La3Si6N11 [P4bm], (111) surface, ending in half a plane of N over 2 La, from the bulk band edges by r2SCAN meta-GGA => ionization potential (IP) 4.35 eV
C11H10Cl2CuIN2S2 [P-1], (010) surface, ending in H over S, C and CHS, from the bulk band edges by r²SCAN+rVV10 => ionization potential (IP) 3.92 eV